We ran r2SCAN on Pd2La2GeAs [P-6m2] and found that its mean atomic volume is 22.8 Å³/atom.

We ran PBEsol on AlSc2YN4 [R-3m] (at 3 GPa) (remark: without LO-TO splitting) and found that its highest phonon wavenumber at q = 0 (without LO–TO splitting) is 673 cm-1.

We ran r2SCAN+D3(BJ)-ATM on BeS2 [Pa-3] and found that its static k value is 20.8.

We ran HSE06 on ordered Cd0.5Zn0.5Se [Pmc2_1] and found that its mean atomic volume is 26.0 Å³/atom.

We ran non-SCC DFTB (tight binding) on β-cristobalite SiO2 [I-42d] (+1.6% biaxial strain in the (001) plane) and found that its E_strained − E_unstrained is 0.891 meV/atom and its mean in-plane stress (negative in compression) is 0.634 GPa.

When ordered Ge0.5Sn0.5S [Amm2] is calculated with r2SCAN-L, the CBM effective mass is 0.21 m_e.

When Al6P5Sb [P3m1] is calculated with PET-OMat-S (machine-learned potential), the lowest ω_opt(Γ) (< 0 if imaginary) is 44.56 cm-1, the orientation-averaged phonon thermal conductivity at room temperature is 26.84 W m-1 K-1, the phonon thermal conductivity κph in the plane normal to c at room temperature is 35.51 W m-1 K-1, the lattice thermal conductivity parallel to c (300 K) is 9.498 W m-1 K-1 and the directionally averaged lattice thermal conductivity at room temperature without isotope scattering is 26.95 W m-1 K-1.

We ran GFN1-xTB (tight binding) on Bi2MgTe4 [R-3m] and found that its compression modulus is 59 GPa.

We ran MACE-MPA-0 (machine-learned potential) on Ca2SnGeSe4 [P2/m] (-0.75% biaxial strain in the (001) plane) (remark: without LO-TO splitting) and found that its highest phonon wavenumber at q = 0 (without LO–TO splitting) is 202 cm-1.

When Al2GaCd2 [P2/m] is calculated with PBEsol, the E_form is 0.15 eV per atom.

We ran PET-OMAD-S (machine-learned potential) on Al6As5Sb [P-4m2] (at 2 GPa) and found that its mean atomic volume is 23.2 Å³/atom.

We ran HSE06+BSE on K2RbH2F [I4/mmm] (+1.5% biaxial strain in the (001) plane, other dimensions held) and found that its Eb (lowest direct exciton) is 1.278 eV, its lowest optically allowed excitonic transition energy is 3.643 eV and its refractive index at 589 nm including excitonic effects is 1.821.